Formula  Space group  Theory  Remark  Result
CaYAlO4  I4mm  DFT (r2SCAN)  signs depend on the cell's orientation  piezoelectric stress coefficient (e15) 0.24 C/m²; piezoelectric stress coefficient (e31) 0.25 C/m²; piezoelectric stress coefficient (e33) -1.12 C/m²
SrAg2SiSe3S  P1  r²SCAN+rVV10 and r²SCAN  signs depend on the cell's orientation  piezoelectric stress coefficient (e11) 0.17 C/m²; piezoelectric stress coefficient (e12) 0.06 C/m²; piezoelectric stress coefficient (e13) 0.17 C/m²; piezoelectric stress coefficient (e14) 0.01 C/m²; piezoelectric stress coefficient (e15) 0.17 C/m²; piezoelectric stress coefficient (e16) 0.12 C/m²
CeHf3O8  P1  DFT (r2SCAN)  signs depend on the cell's orientation  piezoelectric stress coefficient (e21) -1.39 C/m²; piezoelectric stress coefficient (e22) -1.45 C/m²; piezoelectric stress coefficient (e23) -1.41 C/m²; piezoelectric stress coefficient (e24) 0.63 C/m²; piezoelectric stress coefficient (e25) 0.54 C/m²; piezoelectric stress coefficient (e26) 0.58 C/m²
Li2O2  P-6m2  DFT (r2SCAN)  signs depend on the cell's orientation  piezoelectric stress coefficient (e22) -0.74 C/m²
monoclinic SrAl2O4  -  DFT (r2SCAN)  signs depend on the cell's orientation  piezoelectric stress coefficient (e14) 0.15 C/m²; piezoelectric stress coefficient (e16) 0.05 C/m²; piezoelectric stress coefficient (e21) 0.01 C/m²; piezoelectric stress coefficient (e22) 0.94 C/m²; piezoelectric stress coefficient (e23) 0.14 C/m²; piezoelectric stress coefficient (e25) 0.12 C/m²
BiZn2SbO6  R3  DFT (r2SCAN)  signs depend on the cell's orientation  piezoelectric stress coefficient (e11) -0.02 C/m²; piezoelectric stress coefficient (e14) 0.04 C/m²; piezoelectric stress coefficient (e15) -0.47 C/m²; piezoelectric stress coefficient (e22) -0.09 C/m²; piezoelectric stress coefficient (e31) -0.64 C/m²; piezoelectric stress coefficient (e33) -2.16 C/m²
Ag3IrF7  Cm  PBEsol+U  signs depend on the cell's orientation  piezoelectric stress coefficient (e31) -0.26 C/m²; piezoelectric stress coefficient (e32) -0.12 C/m²; piezoelectric stress coefficient (e33) -0.18 C/m²; piezoelectric stress coefficient (e35) 0.08 C/m²
TaMnIrAl  F-43m  DFT (r2SCAN)  signs depend on the cell's orientation  piezoelectric stress coefficient (e14) -1.18 C/m²